DFT results

crystal & space group & functional & work function of the most stable termination of the lowest-energy facet under the most N-rich conditions [eV] \\
\hline
HfTiN$_{2}$ & R$\bar{3}$m, #166 & r2SCAN meta-GGA & 2.35 \\